Computed values

When AgGa2S3Cl (space group Cm) is calculated with r²SCAN, the shear modulus (VRH average) is 16.24 GPa, the aggregate Young's modulus Y (VRH) is 42.05 GPa, the Poisson's ratio (Hill) is 0.294, the speed of sound (longitudinal, polycrystalline) is 3.810 km/s and the transverse wave speed c_T in a polycrystalline solid is 2.056 km/s.